LAK on r2SCAN geometries predicts that an In atom (bonded to 6 O at 2.09 to 2.34 Å) in amorphous InGaZnO4 (cooled at 270 K/ps) (defect-free, quenched sample 6) (remark: such values missed their lab check, which had only other elements; a learned potential made the glass) has a ¹¹⁵In C_Q of 260 MHz.